Computed values

Within PET-MAD-S 1.6+D3(BJ) (machine-learned potential), Bi$_4$AsTe$_4$Cl (C2/m, monoclinic) (-3% (100) biaxial strain) is found to have a volume of 31.7 Å³/atom.
ScSbSeTe$_2$ (R3m, rhombohedral) was studied in PBE+D3(BJ), where its volume equals 27.7 Å³/atom.
Within rev-vdW-DF2, ordered ZnS$_{0.875}$Se$_{0.125}$ (Fmm2, orthorhombic) (remark: doubtful: the gap is so narrow that the bands may be crossed or inverted) is found to have a calculated band gap of 0.11 eV.
Within revPBE+D3(BJ), MgH$_4$ZnO$_4$ (P2/m, monoclinic) (+2.4% biaxial (100) strain at constant perpendicular cell length) is found to have a calculated band gap of 3.16 eV.